DFT results

| crystal | method | remark | result |
|---|---|---|---|
| Zn0.4375Cd0.5625Te/Zn0.0625Mg0.9375Te heterostructure, coherently strained to (001)-oriented Zn0.1875Cd0.8125Te | HSE06 with spin–orbit coupling | - | conduction band offset (second layer relative to the first layer) 0.768 eV; valence band offset (first layer relative to the second layer) 0.711 eV; computed bandgap of the first layer 1.40 eV; computed bandgap of the second layer 2.88 eV |
| Si/Ge0.9375Sn0.0625 on Si0.78125Ge0.21875(001) | HSE06 with spin–orbit coupling | - | conduction band offset (second layer relative to the first layer) 0.491 eV; valence band offset (first layer relative to the second layer) -1.08 eV; computed bandgap of the first layer 0.979 eV; computed bandgap of the second layer 0.387 eV |
| GaN/In0.0625Al0.9375N on GaN(0001) | HSE06 with spin–orbit coupling | - | conduction band offset (second layer relative to the first layer) 0.978 eV; computed bandgap of the first layer 3.22 eV; computed bandgap of the second layer 4.72 eV |
| In0.875Ga0.125As/In0.625Al0.3125Ga0.0625As on In0.75Al0.25As(001) | HSE06 with spin–orbit coupling | - | conduction band offset (second layer relative to the first layer) 0.401 eV; valence band offset (first layer relative to the second layer) 0.169 eV; computed bandgap of the first layer 0.353 eV; computed bandgap of the second layer 0.924 eV |
| In0.125Ga0.875N/In0.25Ga0.75N on GaN(0001) | HSE06 with spin–orbit coupling | - | conduction band offset (second layer relative to the first layer) -0.317 eV; computed bandgap of the first layer 2.75 eV; computed bandgap of the second layer 2.30 eV |
| InP/Al0.75Ga0.25As0.5Sb0.5 on InP(001) | HSE06 with spin–orbit coupling | - | conduction band offset (second layer relative to the first layer) 0.704 eV; valence band offset (first layer relative to the second layer) -0.531 eV; computed bandgap of the first layer 1.38 eV; computed bandgap of the second layer 1.56 eV |
| InAs0.4375P0.5625/In0.75Al0.25P on InP(001) | HSE06 with spin–orbit coupling | - | conduction band offset (second layer relative to the first layer) 0.533 eV; valence band offset (first layer relative to the second layer) 0.330 eV; computed bandgap of the first layer 0.896 eV; computed bandgap of the second layer 1.76 eV |
| Si0.25Ge0.75/Si0.90625Ge0.09375 heterostructure, coherently strained to (001)-oriented Si0.5Ge0.5 | HSE06 with spin–orbit coupling | - | conduction band offset (second layer relative to the first layer) -0.512 eV; valence band offset (first layer relative to the second layer) 0.483 eV; computed bandgap of the first layer 0.848 eV; computed bandgap of the second layer 0.819 eV |
| KTa0.5Sb0.5O3/PbHf0.5Ti0.5O3 heterostructure, coherently strained to (001)-oriented La0.5Y0.5ScO3 | a dielectric-dependent hybrid with spin–orbit coupling | this method failed a lab check: barrier for electrons | conduction band offset (second layer relative to the first layer) -0.248 eV |
| GaAs0.0625Sb0.9375/In0.125Al0.875As heterostructure, coherently strained to (110)-oriented Al0.375Ga0.625As0.5625Sb0.4375 | HSE06 with spin–orbit coupling | - | conduction band offset (second layer relative to the first layer) 0.159 eV; valence band offset (first layer relative to the second layer) 1.30 eV; computed bandgap of the first layer 0.384 eV; computed bandgap of the second layer 1.84 eV |
| In0.5625Ga0.4375As/In0.5Al0.4375Ga0.0625As0.5P0.5 heterostructure, coherently strained to (001)-oriented InP | HSE06 with spin–orbit coupling | - | conduction band offset (second layer relative to the first layer) 0.670 eV; valence band offset (first layer relative to the second layer) 0.380 eV; computed bandgap of the first layer 0.601 eV; computed bandgap of the second layer 1.65 eV |
| lead titanate/calcium stannate heterostructure, coherently strained to (001)-oriented PbTiO3 | a dielectric-dependent hybrid with spin–orbit coupling | this method failed a lab check: barrier for electrons | conduction band offset (second layer relative to the first layer) 0.809 eV |
| calcium stannate/silver niobate heterostructure, coherently strained to (001)-oriented Y0.5Bi0.5ScO3 | a dielectric-dependent hybrid with spin–orbit coupling | this method failed a lab check: barrier for electrons | conduction band offset (second layer relative to the first layer) -1.10 eV |
| β-Al0.25Ga1.75O3/β-Al1.25In0.25Ga0.5O3 on β-Al0.5Ga1.5O3(001) | a dielectric-dependent hybrid with spin–orbit coupling | - | conduction band offset (second layer relative to the first layer) 0.470 eV; computed bandgap of the first layer 5.35 eV; computed bandgap of the second layer 6.00 eV |
| germanium/Zn0.25Cd0.25Mg0.5S heterostructure, coherently strained to (110)-oriented GaAs | HSE06 with spin–orbit coupling | this method failed a lab check: barrier for electrons | conduction band offset (second layer relative to the first layer) 0.173 eV |
| β-Ga2O3/β-Al1.25In0.25Ga0.5O3 heterostructure, coherently strained to (010)-oriented β-Ga2O3 | a dielectric-dependent hybrid with spin–orbit coupling | - | conduction band offset (second layer relative to the first layer) 0.751 eV; computed bandgap of the first layer 5.04 eV; computed bandgap of the second layer 5.92 eV |
| In0.1875Ga0.8125Sb/aluminum antimonide heterostructure, coherently strained to (001)-oriented GaSb | HSE06 with spin–orbit coupling | - | conduction band offset (second layer relative to the first layer) 0.520 eV; valence band offset (first layer relative to the second layer) 0.511 eV; computed bandgap of the first layer 0.425 eV; computed bandgap of the second layer 1.46 eV |
| Al0.1875Ga0.8125As/magnesium sulfide heterostructure, coherently strained to (110)-oriented GaAs | HSE06 with spin–orbit coupling | this method failed a lab check: barrier for electrons | conduction band offset (second layer relative to the first layer) 0.313 eV |
| In0.875Ga0.125As/Al0.0625Ga0.9375Sb heterostructure, coherently strained to (001)-oriented GaSb | HSE06 with spin–orbit coupling | - | conduction band offset (second layer relative to the first layer) 0.911 eV; valence band offset (first layer relative to the second layer) -0.489 eV; computed bandgap of the first layer 0.218 eV; computed bandgap of the second layer 0.640 eV |
| In0.1875Ga0.8125As0.6875Sb0.3125/Al0.625Ga0.375As0.625Sb0.375 heterostructure, coherently strained to (001)-oriented InP | HSE06 with spin–orbit coupling | - | conduction band offset (second layer relative to the first layer) 0.706 eV; valence band offset (first layer relative to the second layer) 0.265 eV; computed bandgap of the first layer 0.569 eV; computed bandgap of the second layer 1.54 eV |
| calcium metagermanate/calcium titanate heterostructure, coherently strained to (001)-oriented CaTiO3 | a dielectric-dependent hybrid with spin–orbit coupling | this method failed a lab check: barrier for electrons | conduction band offset (second layer relative to the first layer) 0.107 eV |
| In0.4375Ga0.5625As0.5625P0.4375/In0.5Al0.5P heterostructure, coherently strained to (001)-oriented GaAs | HSE06 with spin–orbit coupling | - | conduction band offset (second layer relative to the first layer) 0.249 eV; valence band offset (first layer relative to the second layer) 0.669 eV; computed bandgap of the first layer 1.28 eV; computed bandgap of the second layer 2.20 eV |
| InAs0.3125P0.6875/Si0.125Ge0.75Sn0.125 heterostructure, coherently strained to (110)-oriented In0.875Ga0.125P | HSE06 with spin–orbit coupling | this method failed a lab check: barrier for electrons | conduction band offset (second layer relative to the first layer) -0.0171 eV |
| In0.3125Ga0.6875As/In0.3125Al0.6875As heterostructure, coherently strained to (001)-oriented In0.25Ga0.75As | HSE06 with spin–orbit coupling | - | conduction band offset (second layer relative to the first layer) 0.745 eV; valence band offset (first layer relative to the second layer) 0.348 eV; computed bandgap of the first layer 0.809 eV; computed bandgap of the second layer 1.90 eV |
| GaAs0.9375P0.0625/aluminum phosphide heterostructure, coherently strained to (001)-oriented AlP | HSE06 with spin–orbit coupling | - | conduction band offset (second layer relative to the first layer) -0.566 eV; valence band offset (first layer relative to the second layer) 1.29 eV; computed bandgap of the first layer 1.53 eV; computed bandgap of the second layer 2.25 eV |
| Sr0.5Pb0.5TiO3/sodium antimonate heterostructure, coherently strained to (001)-oriented LSAT | a dielectric-dependent hybrid with spin–orbit coupling | this method failed a lab check: barrier for electrons | conduction band offset (second layer relative to the first layer) -1.03 eV |
| β-Al0.25In0.5Ga1.25O3/β-Al1.25In0.5Ga0.25O3 heterostructure, coherently strained to (−201)-oriented β-Al0.75In0.5Ga0.75O3 | a dielectric-dependent hybrid with spin–orbit coupling | - | conduction band offset (second layer relative to the first layer) 0.625 eV; computed bandgap of the first layer 4.63 eV; computed bandgap of the second layer 5.56 eV |
| In0.3125Ga0.6875As0.375Sb0.625/In0.25Al0.75As0.25Sb0.75 heterostructure, coherently strained to (001)-oriented InAs | HSE06 with spin–orbit coupling | - | conduction band offset (second layer relative to the first layer) 0.892 eV; valence band offset (first layer relative to the second layer) 0.260 eV; computed bandgap of the first layer 0.308 eV; computed bandgap of the second layer 1.46 eV |
| Al0.0625Ga0.9375As0.4375Sb0.5625/In0.25Ga0.75As0.75Sb0.25 heterostructure, coherently strained to (001)-oriented InP | HSE06 with spin–orbit coupling | - | conduction band offset (second layer relative to the first layer) -0.385 eV; valence band offset (first layer relative to the second layer) 0.142 eV; computed bandgap of the first layer 0.777 eV; computed bandgap of the second layer 0.534 eV |
| germanium/GaAs0.4375Sb0.5625 heterostructure, coherently strained to (110)-oriented GaAs0.75Sb0.25 | HSE06 with spin–orbit coupling | this method failed a lab check: barrier for electrons | conduction band offset (second layer relative to the first layer) 0.383 eV |
| Al0.6875Ga0.3125N/Al0.125Ga0.875N heterostructure, coherently strained to (0001)-oriented GaN | HSE06 with spin–orbit coupling | - | conduction band offset (second layer relative to the first layer) -0.684 eV; computed bandgap of the first layer 4.45 eV; computed bandgap of the second layer 3.47 eV |
| In0.3125Ga0.6875As0.1875Sb0.8125/In0.375Al0.625As0.375Sb0.625 heterostructure, coherently strained to (001)-oriented GaSb | HSE06 with spin–orbit coupling | - | conduction band offset (second layer relative to the first layer) 0.495 eV; valence band offset (first layer relative to the second layer) 0.405 eV; computed bandgap of the first layer 0.292 eV; computed bandgap of the second layer 1.19 eV |